First-principles data

According to LAK on r2SCAN geometries, a Zn atom (bonded to 3 O; to 4 O without the defect; 1.51 Å from the defect) at an O vacancy (charge 0; the missing O was bonded to 1 In and 3 Zn; nearest metals Zn at 1.5 Å, Zn at 1.6 Å, In at 2.0 Å, Zn at 3.1 Å and Ga at 3.6 Å) in amorphous In-Ga-Zn oxide (In:Ga:Zn = 2:1:2) (remark: such values missed their lab check; a learned potential made the glass) has a zinc-67 quadrupolar coupling C_Q of 17.0 MHz.

At the ωB97X-D3(BJ) level, gaseous VO(OH)3⁻ (doublet, anion of: trihydroxooxovanadium) shows a shortest center-to-ligand V-O distance of 1.603 Å, a maximum V–O distance (central atom to ligand) of 1.898 Å, a smallest O–V–O valence angle of 93 deg and a largest angle subtended at V by two O atoms of 117 deg.

At the PBEsol level, a cluster of 2 Cu atoms on Si(100)-(2×1) whose dimers each bear one NH2 group and one H atom, with the NH2 groups confined to one side of the row (lowest form found, unreacted with the surface) (remark: the same calculation in r2SCAN+rVV10 missed its lab check; may include a change of the surface itself; an atom lies within the surface; a much lower form may have been missed; rests on an intact structure that is metastable against reacting with the surface) shows an energy per atom relative to the bulk metal of 1.24 eV and a per-atom atomization energy of the supported cluster, to free atoms and the bare surface of 2.84 eV.

According to r2SCAN, a Ga atom (bonded to 4 O; 2.07 Å from the defect) at an O vacancy (charge +2; the missing O was bonded to 3 In and 1 Ga; nearest metals Ga at 2.1 Å, In at 2.3 Å, In at 2.6 Å, In at 2.6 Å and Ga at 3.3 Å) in low-density amorphous InGaZnO4 (5.53 g/cm³) (remark: such values missed their lab check; a learned potential made the glass; includes a lasting rearrangement of the glass) has a ⁷¹Ga C_Q of 23.7 MHz and an electric field gradient asymmetry parameter of 0.80.

At the PBE0-D3(BJ) level, gaseous [Ca(OEt)2]2 shows a r_min(Ca–O), centre to ligand of 2.020 Å, a longest Ca-O bond length, centre to ligand of 2.243 Å, an IAO atomic charge at the Ca centre of 1.84 e, a net atomic charge of the central calcium atom by Bader partitioning of 1.62 e and a spacing between the two central atoms of 3.376 Å.

At the r2SCAN+rVV10 level, tetragonal (P42/nmc) ZrO2 with Fe on 6.25% of the cation sites and compensating vacancies on 1.56% of the O sites (stress-free, one quasi-random Zr30Fe2O63 cell) (remark: not checked against measurements; the cell is held, and may deform if free) shows a tr(ε∞)/3 of 5.16.

At the rev-vdW-DF2 level, S-site Te in free-standing 1T-HfS2 single layer (remark: depends on the cell's size; one charge is never the lowest in HSE06 (negative U); such values missed their lab check) shows an E(1+/0) - E_VBM of -0.08 eV, an E_CBM - E(1+/0) of 1.30 eV and a charge-state transition energy E(+1/0) on the absolute vacuum scale of -6.59 eV.

According to r2SCAN+rVV10, the reaction O-H* + HfCp2Cl2 → O-Hf(C5H5)2Cl* + HCl (HfCp2Cl2 = dichlorobis(cyclopentadienyl)hafnium) on a-Al2O3 with a surface OH coverage of 7.2 per nm² (1.11 nm² cell) (remark: one patch of a glass that a learned potential made; the slab has a lower form) has a Hf-O distance of the bond formed in the reaction, in the product geometry of 1.89 Å.

According to r2SCAN+rVV10, SiF2 on Ir(111) with one fcc-hollow O per four surface Ir atoms in a (2×2) arrangement (coverage 0.98 per nm², intact) (remark: a bond of the surface opens) has a deformation energy of the surface of 2.07 eV, an E_def(adsorbate) of 0.02 eV, an E_int between the deformed adsorbate and surface of -6.07 eV, a nonlocal dispersion contribution to the adsorption energy of -0.27 eV, a change in zero-point vibrational energy on adsorption of 0.09 eV and a highest normal-mode wavenumber of the adsorbate in the harmonic approximation of 934 cm-1.

At the LC-ωPBE-D3(BJ)/SMD//B3LYP-D4 level, the cleavage of the Al–O bond by H3PO4 in water for the Al(OH)F(H2O)-OAl(OH)2(H2O) cluster model of Al2O3 (3 further explicit waters, etchant at 1 mol/L, a path on which the metal first binds the new group) (remark: this method missed its lab check; the change with temperature is unreliable; the metal has fewer neighbors than in many solids, so may react far more easily than its film; the metal may hold too few waters; ωB97M-V's barriers on metals are below measured ones; forms with a further bridge, which can be much lower, were left out) shows a lg(k/s⁻¹) per bond from Eyring theory at 80 °C and c(etchant) = 1 mol/L of 6.3 and a lg(k/s⁻¹) per bond from Eyring theory at 160 °C and c(etchant) = 1 mol/L of 7.7.

According to PBEsol on rescaled r2SCAN geometries, a freestanding 0.24 nm (111) film of Al3Sc (scandium trialuminide) (Pm-3m) (1 atomic layer) has a N(EF) of 1.03 states/(eV atom).

According to ωB97M-V//r2SCAN+rVV10 with a CCSD(T) cluster correction, the reaction OH* + MeSO3H → O3SMe* + H2O (surface group's replacement) on amorphous SiO2 with 4.1 OH per nm² (1.45 nm² cell) (remark: not checked against measurements; one patch of a glass that a learned potential made) has a binding energy before reaction (negative if bound) of -1.13 eV, an energy of the separated products relative to the separated reactants of -0.43 eV, an energy of the adsorbed products relative to the separated reactants, before desorption of -0.93 eV and an E_des of the gaseous product of 0.50 eV.

At the rev-vdW-DF2 level, the reaction Ti(N(CH3)2)2Cl2* + SiI3* → Ti(N(CH3)2)2Cl* + SiClI3* on Si-terminated C54-TiSi2(111) (remark: a lower path, on which other bonds change too, may exist; further bonds break past the saddle) shows a dTS(Ti-Cl), breaking bond of 3.49 Å, a dTS(Cl-Si), forming bond of 2.65 Å, a ν‡ (magnitude of the imaginary frequency, fixed slab) of 7 cm-1, a net QTAIM charge on the adsorbate in the transition state of -1.38 e and a zero-point energy correction to the forward activation energy of -0.05 eV.

At the optB88-vdW//r2SCAN+rVV10 level, the reaction CoCp2 → Co(C5H5)* + C5H5* (CoCp2 = bis(cyclopentadienyl)cobalt) on Cu2O(100) with 5.6 bridging OH/nm² (model of native copper oxide) (1.43 nm² cell) (remark: r2SCAN+rVV10 missed its lab check on barriers; a higher saddle may lie on the way; a lower path may exist; a spin crossing wasn't calculated; its electronic state is in doubt) shows a transition-state energy relative to the adsorbed state of 2.23 eV and a TS energy relative to separated reactants of 1.42 eV.

According to RPBE + a Boltzmann size-effect model, AlTiAu2 (Fm-3m) ((001) top surface, current in that plane and perpendicular to [110], single crystal with fully diffuse surfaces) (remark: not checked against measurements; its bulk resistivity comes from a calculation that missed its lab check; the lattice has imaginary phonons at 295 K in one or more functionals) has a resistivity at 295 K for a film thickness of 5 nm of 63.0 uOhm cm, a resistivity at 295 K for a film thickness of 10 nm of 57.0 uOhm cm and a resistivity at 295 K for a film thickness of 20 nm of 54.1 uOhm cm.

At the LC-ωPBE-D3(BJ)/SMD//B3LYP-D4 level, the cleavage of the Si–O bond by HF in water for the Si(OH)3-OSiH3 cluster model of SiO2 (no further explicit waters, etchant at 1 mol/L, an alternative to the lowest path found, associative path) (remark: this method missed its lab check) shows a Δ‡G at 25 °C (greatest increase from the reactants or any preceding local minimum) of 97.9 kJ mol⁻¹.